According to DFT (r2SCAN), HfNiAu (Cmcm) has a cell volume per atom of 16.3 Å3/atom.
At the r2SCAN+rVV10 level, rhombohedral InTlAt$_{2}$ (R$\bar{3}$m) shows a cell volume per atom of 43.2 Å3/atom.
At the DFT (r2SCAN) level, K3Ho2ScO6 (C2/m) shows a cell volume per atom of 15.1 Å3/atom.
At the DFT (r2SCAN) level, triclinic Pd$_{12}$Te (P$\bar{1}$) shows a cell volume per atom of 15.5 Å3/atom.
At the DFT (r2SCAN) level, tetragonal AlRu$_{2}$Si (P4/mmm) shows a cell volume per atom of 12.7 Å3/atom.
At the DFT (r2SCAN) level, monoclinic Pt$_{2}$LaSr$_{3}$ (C2/m) shows a cell volume per atom of 36.2 Å3/atom.
According to DFT (r2SCAN), cubic Zn$_{6}$AgLa$_{2}$ (Fm$\bar{3}$m) has a cell volume per atom of 20.5 Å3/atom.
According to r2SCAN+U, orthorhombic CrGaNa$_{2}$F$_{8}$ (Cmmm) has a cell volume per atom of 12.5 Å3/atom.